Computed values

We ran r2SCANh on corundum-type Mg<sub>4</sub>Ta<sub>2</sub>O<sub>9</sub> (on the r2SCAN structure) and found that its calculated E<sub>g</sub> is 5.7 eV.

We ran r2SCANh on Cs<sub>2</sub>AgSbCl<sub>6</sub> double perovskite [#225] (on the r2SCAN+rVV10 structure) and found that its calculated E<sub>g</sub> is 2.1 eV.